* K2NaInAs2 (Ibam): HSE theoretical smallest direct gap 1.42 eV, theoretical band gap with SOC 1.38 eV
* CsLi2Cu2Br6 (P-1): HSE theoretical smallest direct gap 0.67 eV
* FeSbSe (P2_1/c): HSE theoretical smallest direct gap 1.43 eV, theoretical band gap with SOC 1.15 eV, theoretical SOC-corrected minimum direct gap 1.43 eV
* C15H17O4P (P21): r2SCAN+rVV10 theoretical smallest direct gap 3.27 eV